Q: What does r2SCAN+rVV10 give for a short-circuited CoAl/PbZr$_{0.5}$Ti$_{0.5}$O$_3$/CoAl (001) heterostructure with Co-terminated CoAl and with PbZr$_{0.5}$Ti$_{0.5}$O$_3$ in the tetragonal P4mm phase (16 cation planes thick, ending in (Zr,Ti)O2 below and PbO above, ordered alloy, CsCl-type CoAl strained to fit the film, abrupt single-domain model, polarized away from the top interface, at the interface that the polarization points away from) (remark: not checked against measurements)?
A: The areal density of O(film)–Co(electrode) contacts is 6.3 per nm², the closest O(film)···Co(electrode) contact is 1.80 Å, the average O(film)–Co(electrode) contact distance is 1.82 Å, the areal density of Pb(film)–Co(electrode) contacts is 6.3 per nm², the closest Pb(film)···Co(electrode) contact is 2.49 Å and the average Pb(film)–Co(electrode) contact distance is 2.49 Å.